Sc6SnTe4S (C2/m) by optB88-vdW -> density of states N(E) averaged over approximately E_F ± 0.4 eV 0.576 states/eV per atom